Computed values

monoclinic HfO2 [P21/c], Ti on Hf's site next to interstitial H, net spin 1 μB at charge 0 and 0 μB at charge -1, in a metastable form at charge 0 by DD-r²SCAN (remark: one charge is never the lowest (negative U); a lower electronic state was found; the host also self-traps holes; such values missed their lab check) -> vertical emission energy if radiative (hole capture at charge -1) 1.51 eV
monoclinic Ga<sub>2</sub>O<sub>3</sub>, vacancy–hydrogen defect pair (Va<sub>Ga</sub>–H<sub>i</sub>), 4-fold O-coordinated Ga site, mean distance 1.84 Å, total magnetic moment 1 μB for q = -1 and 0 μB for q = -2, metastable configuration for q = -2 by HSE06 (remark: such energies were too low in their lab check) -> vertical emission energy if radiative (electron capture at charge -1) 0.68 eV, vertical photoionization energy (electron release from charge -2) 3.22 eV
corundum (Al<sub>2</sub>O<sub>3</sub>), nitrogen in an interstitial position (N<sub>i</sub>), spin state with total moment 1 μB for defect charge +2 and 2 μB for defect charge +1 by HISS (remark: the same atoms are lower as another defect; a lower electronic state was found; such values missed their lab check) -> vertical emission energy if radiative (electron capture at charge +2) 0.55 eV, vertical photoionization energy (hole release from charge +2) 8.90 eV